| crystal | space group | functional | result |
|---|---|---|---|
| BiCoO(AsO4) | P-1 | r2SCAN+U | electron effective mass in a direction tilted 8 degrees from the a axis 0.99 m_e; electron effective mass along a direction 13° from the reciprocal axis c* 1.4 m_e; me* at 13° from the (010) plane normal 2.9 m_e |
| Pb2SICl | P3m1 | r2SCAN+rVV10 | effective mass of electrons in the (001) plane 0.53 m_e; electron effective mass along the c axis 0.27 m_e |
| KTlCuBr6 | P1 | r2SCAN+rVV10 | electron effective mass at 19° from [1−1−1] 5.6 m_e; me* along [111] 10 m_e |
| InPaSe3 | Cmcm | r2SCAN+rVV10 | electron effective mass along a 6.5 m_e; effective electron mass in the b direction 13 m_e; electron effective mass along the c axis 48 m_e |